Calculated properties

Calculations on one hydrogen atom incorporated on the cobalt sublattice of CoSi at 0.1 Å below the Co/Si-terminated (100) face (H at the vacancy edge, cost of creating the vacancy included) with BEEF-vdW on rescaled rev-vdW-DF2 geometries (remark: the same calculation in rev-vdW-DF2 missed its lab check on pure metals) yield an energy change on moving the impurity to this site from an equivalent site 4.3 Å below the surface of -1.53 eV.